DFT results

DFT-r2SCAN gives an O atom (bonded to 1 In, 1 Ga and 2 Zn; 3.05 Å from the defect) at interstitial H (charge -1; as H on metal; nearest metals Zn at 1.6 Å, Zn at 1.8 Å, Ga at 2.6 Å, Zn at 2.7 Å and In at 3.2 Å) in amorphous InGaZnO4 (remark: such values missed their lab check; a learned potential made the glass; usually not the lowest form at this charge) a ¹⁷O quadrupolar coupling constant C_Q of 2.82 MHz and a η (EFG) of 0.49.